Calculated properties

When AuCuIn4 (space group P4/mmm) (+1% biaxial strain in the (110) plane, other dimensions held) is calculated with DFT-PBEsol (remark: without LO-TO splitting), the highest zone-center phonon frequency is 159 cm-1. When tetragonal In2LiNaTe4 (space group I-4) (sheared by +3% between the [001] and [100] axes) is calculated with DFT-r2SCAN (remark: without LO-TO splitting), the highest zone-center phonon frequency is 266 cm-1. When tetragonal AlZr2Mg (space group P4/mmm) is calculated with EAM (force field) (remark: without LO-TO splitting), the highest zone-center phonon frequency is 292 cm-1. We ran DFT-r2SCAN on β-yttrium disilicate (space group C2/m) (under biaxial strain of -2% in the (001) plane) (remark: without LO-TO splitting) and found that its highest zone-center phonon frequency is 1114 cm-1. We ran PET-OMat-S (machine-learned potential) on orthorhombic Al3InN3P (space group Amm2) (constrained to the GaAl3N3P lattice) (remark: without LO-TO splitting) and found that its highest zone-center phonon frequency is 620 cm-1. When CaTa2O6 (space group P4/mmm) is calculated with DFT-r2SCAN (remark: without LO-TO splitting), the highest zone-center phonon frequency is 925 cm-1. When orthorhombic Nb4CN (space group Cmmm) (constrained to the Hf4CN lattice) is calculated with DFT-r2SCAN (remark: without LO-TO splitting), the highest zone-center phonon frequency is 529 cm-1. When SnGeO4 (space group P21212) is calculated with DFT-r2SCAN (remark: without LO-TO splitting), the highest zone-center phonon frequency is 775 cm-1.